DFT results

r2SCAN+rVV10 predicts that Al2Te2Se (Cc) has an atomic volume of 30 Å³/atom.
r2SCAN+rVV10 predicts that Bi24TcAs7S48 (P1) has an atomic volume of 25 Å³/atom.